First-principles data

crystal	space group	case	functional	remark	result
MgZnO2	#166	+1.5% uniaxial strain along [0001]	MACE-MPA-0 (machine-learned potential)	-	strain energy per atom 1.781 meV atom⁻¹; stress along the uniaxial loading direction (positive for tension) 3.858 GPa
Mg7ZnO8	#65	-1.5% uniaxial strain along [100]	PET-OMAD-S+D3(BJ) (machine-learned potential)	-	strain energy per atom 2.124 meV atom⁻¹; stress along the uniaxial loading direction (positive for tension) -5.022 GPa
Ge3Si3N8	P-6	+2% biaxial strain in the (0001) plane	DFT-PBEsol	-	strain energy per atom 12.75 meV atom⁻¹; average in-plane stress (tensile positive) 8.859 GPa
rock-salt zinc oxide	-	+1% biaxial strain in the (001) plane, other dimensions held	PET-MAD-S 1.6+D3(BJ) (machine-learned potential)	-	strain energy per atom 2.364 meV atom⁻¹; average in-plane stress (tensile positive) 3.813 GPa
lithium bismuthide (Li3Bi)	#194	+2.4% uniaxial strain along [11-20], other dimensions held	PET-OMat-S (machine-learned potential)	-	strain energy per atom 2.276 meV atom⁻¹; stress along the uniaxial loading direction (positive for tension) 1.391 GPa
SnSiO4	#65	-3% biaxial strain in the (001) plane	rigid-ion Morse (force field)	-	strain energy per atom 29.38 meV atom⁻¹; average in-plane stress (tensile positive) -16.06 GPa
InAlO3	#161	+1% biaxial strain in the (0001) plane	SevenNet-l3i5 (machine-learned potential)	-	strain energy per atom 2.806 meV atom⁻¹; average in-plane stress (tensile positive) 4.196 GPa
TaNbAs2	#44	-0.5% biaxial strain in the (001) plane	optB88-vdW	-	strain energy per atom 0.821 meV atom⁻¹; average in-plane stress (tensile positive) -1.513 GPa
NiPtAg6Cu8	#6	+2.4% biaxial strain in the (010) plane	EAM (force field)	-	strain energy per atom 8.683 meV atom⁻¹; average in-plane stress (tensile positive) 4.020 GPa
tetragonal PbTiO3	P4mm	+1% biaxial strain in the (110) plane	DFT-PBEsol	-	strain energy per atom 1.251 meV atom⁻¹; average in-plane stress (tensile positive) 1.895 GPa
NbWS3Te	#156	-3% biaxial strain in the (0001) plane	PBE+D3(BJ)	doubtful	strain energy per atom 18.97 meV atom⁻¹
Sn2AsBr	Amm2	+1.5% uniaxial strain along [100]	DFT (LDA)	-	strain energy per atom 0.671 meV atom⁻¹; stress along the uniaxial loading direction (positive for tension) 0.693 GPa
In2GaAlO6	#146	+3% uniaxial strain along [11-20]	DFT-PBEsol	-	strain energy per atom 7.374 meV atom⁻¹; stress along the uniaxial loading direction (positive for tension) 7.644 GPa
α-bismuth ferrite	-	+1% uniaxial strain along [11-20]	MACE-MPA-0 (machine-learned potential)	not the ground state	strain energy per atom 0.528 meV atom⁻¹; stress along the uniaxial loading direction (positive for tension) 1.298 GPa
silver chromium disulfide (AgCrS2)	#160	-1.5% uniaxial strain along [1-100]	SevenNet-0 (machine-learned potential)	-	strain energy per atom 0.824 meV atom⁻¹; stress along the uniaxial loading direction (positive for tension) -0.951 GPa
ZrSnSe4	P-3m1	-2.4% biaxial strain in the (0001) plane	PBE+D3(BJ)	-	strain energy per atom 12.63 meV atom⁻¹; average in-plane stress (tensile positive) -3.258 GPa